Simulation summary

Within DFT-PBEsol, a neutral N vacancy (site 3 of 3) in Sc3Al2N5 [R-3m] (40-atom cell) is found to have a mean outward shift of the defect site's first shell of neighbours of 0.063 Å and a largest shift of a host atom of 0.078 Å. A neutral V_Ba center in Ba2Mg [I4/mcm, #140] (supercell of 24 atoms, under barium-rich conditions) was studied in DFT-PBEsol, where its formation energy equals 0.95 eV.